## low-density a-InGaZnO4 (ρ = 5.24 g/cm³), O atom (bonded to 1 In, 1 Ga and 2 Zn; 3.82 Å from the defect) at an O vacancy holding two H (charge +2; as one H on metal and a hydroxyl; the missing O was bonded to 1 In, 1 Ga and 1 Zn; nearest metals Ga at 1.6 Å, Zn at 2.0 Å, Zn at 3.0 Å, In at 3.0 Å and In at 3.6 Å)
LAK on r²SCAN geometries results
remark: such values missed their lab check; a learned potential made the glass
¹⁷O QCC (C_Q): 2.21 MHz